We ran DFT (r2SCAN) on Li7N2I (R3m, no. 160) and found that its effective mass of electrons in the (001) plane is 0.37 m_e and its electron m* (∥ c) is 0.32 m_e. When manganese sulfate (MnSO4) (P-1, no. 2) is calculated with r2SCAN+U, the effective electron mass along a direction 11° from [010] is 0.97 m_e, the electron effective mass me* at 20° from a is 1.6 m_e and the electron mass 19° off the ab-plane normal is 1.8 m_e. We ran DFT (r2SCAN) on CaP3O9 (C222_1, no. 20) and found that its conduction-band effective mass along b is 2.4 m_e and its me* along a is 3.4 m_e. When RbK(BH4)2 (R-3m, no. 166) is calculated with DFT (r2SCAN), the effective mass of electrons in the (001) plane is 0.63 m_e and the electron m* (∥ c) is 0.62 m_e. We ran r2SCAN+rVV10 on Tl2CdGeBr6 (R3, no. 146) and found that its effective mass of electrons in the (001) plane is 0.38 m_e and its electron m* (∥ c) is 0.36 m_e. When CsTl2SbBr6 (R3, no. 146) is calculated with r2SCAN+rVV10, the effective mass of electrons in the (001) plane is 1.7 m_e and the electron m* (∥ c) is 3.9 m_e. When Na2SrBr4 (Imma, no. 74) is calculated with r2SCAN+rVV10, the conduction-band effective mass along b is 0.36 m_e, the electron m* (∥ c) is 0.38 m_e and the me* along a is 0.38 m_e. When Ge2WF8 (P-1, no. 2) is calculated with r2SCAN+U+rVV10, the electron m* at 16° relative to [101] is 5.8 m_e and the electron m* at 20° relative to [110] is 21 m_e. We ran r2SCAN+U on RbAlCrF6 (Imma, no. 74) and found that its me* along a is 3.1 m_e, its conduction-band effective mass along b is 6.6 m_e and its electron m* (∥ c) is 10 m_e. When SrGeAs2 (C2/c, no. 15) is calculated with r2SCAN+rVV10, the electron effective mass me* at 11° from a is 0.29 m_e, the conduction-band effective mass along b is 0.31 m_e and the electron mass 11° off the ab-plane normal is 1.5 m_e. When Ce2SnAt2 (R-3m, no. 166) is calculated with r2SCAN+rVV10, the effective mass of electrons in the (001) plane is 0.37 m_e. When BaTmAgSe3 (Cmcm, no. 63) is calculated with r2SCAN+rVV10, the me* along a is 0.36 m_e, the conduction-band effective mass along b is 0.97 m_e and the electron m* (∥ c) is 1.0 m_e. When LiBeH3 (P-1) is calculated with DFT (r2SCAN), the electron effective mass me* at 5° from a is 0.41 m_e, the effective mass of electrons (6° from the normal to the a–c plane) is 1.3 m_e and the electron mass 9° off the c-axis is 5.9 m_e. We ran r2SCAN+rVV10 on 6H-lead iodide and found that its effective mass of electrons in the (001) plane is 0.27 m_e and its electron m* (∥ c) is 2.3 m_e. We ran r2SCAN+U on Bi2NiTcO6 (P21/c) and found that its CB effective mass me* at 15° from the a* direction is 0.59 m_e, its conduction-band effective mass along b is 0.80 m_e and its electron mass 15° off the c-axis is 1.1 m_e. When BaSr2PbCl8 (Pmmm, no. 47) is calculated with r2SCAN+rVV10, the me* along a is 0.71 m_e and the conduction-band effective mass along b is 1.2 m_e. When La4Ti5Si4O22 (C2/m, no. 12) is calculated with r2SCAN+U, the conduction-band effective mass along b is 0.68 m_e and the electron effective mass me* at 4° from a is 41 m_e. When Ga3Te3I (Pnma, no. 62) is calculated with r2SCAN+rVV10, the conduction-band effective mass along b is 0.14 m_e, the me* along a is 0.37 m_e and the electron m* (∥ c) is 1.1 m_e. We ran DFT (r2SCAN) on bismuth octaborate (Bi2B8O15) (P-1, no. 2) and found that its electron effective mass me* at 11° from a is 1.0 m_e and its effective mass of electrons (11° from the normal to the a–c plane) is 4.0 m_e. When Cs3MnCl7 (P4/mbm, no. 127) is calculated with r2SCAN+U+rVV10, the electron m* (∥ c) is 2.5 m_e. We ran DFT (r2SCAN) on BaBiO2Cl (Cmcm, no. 63) and found that its electron m* (∥ c) is 0.49 m_e, its me* along a is 1.0 m_e and its conduction-band effective mass along b is 3.4 m_e. When AgAlTeSe (I2_12_12_1, no. 24) is calculated with r2SCAN+rVV10, the electron m* (∥ c) is 0.16 m_e, the me* along a is 0.18 m_e and the conduction-band effective mass along b is 0.19 m_e. When KAmO2(CO3) (P6_3/mmc, no. 194) is calculated with DFT (r2SCAN), the effective mass of electrons in the (001) plane is 13 m_e. We ran r2SCAN+rVV10 on C3H8CuN2O4 (P2_1/c, no. 14) and found that its electron effective mass me* at 7° from a is 28 m_e. When Na2Pd(SeO3)2 (C2/m, no. 12) is calculated with DFT (r2SCAN), the conduction-band effective mass along b is 1.2 m_e, the electron effective mass perpendicular to the ab plane is 5.0 m_e and the me* along a is 12 m_e. When Ba4BiPBr2 (P2/m, no. 10) is calculated with r2SCAN+rVV10, the electron mass 16° off the c-axis is 0.51 m_e and the conduction-band effective mass normal to that direction is 0.44 m_e. When Ga2Te2Se (Imm2, no. 44) is calculated with r2SCAN+rVV10, the conduction-band effective mass along b is 0.24 m_e, the me* along a is 0.27 m_e and the electron m* (∥ c) is 0.84 m_e. We ran r2SCAN+rVV10 on Ag2SnTeS2 (Cmc2_1, no. 36) and found that its electron m* (∥ c) is 0.092 m_e, its conduction-band effective mass along b is 0.12 m_e and its me* along a is 0.14 m_e. We ran r2SCAN+rVV10 on C12H8CuIN4 (P-1, no. 2) and found that its electron m* at 13° relative to [1−10] is 5.1 m_e, its electron m* at 20° relative to [111] is 8.0 m_e and its electron m* at 8° relative to [11−1] is 27 m_e. We ran r2SCAN+U on MgNb4VO12 (P1, no. 1) and found that its electron m* at 10° relative to [011] is 2.5 m_e, its effective mass of electrons (28° from the normal to the a–c plane) is 3.0 m_e and its electron effective mass me* at 15° from a is 4.2 m_e. When Fr2Zr(PO4)2 (P-3m1, no. 164) is calculated with DFT (r2SCAN), the effective mass of electrons in the (001) plane is 0.90 m_e. When S4I2O15 (P1) is calculated with r2SCAN+rVV10, the conduction-band effective mass along b is 0.46 m_e.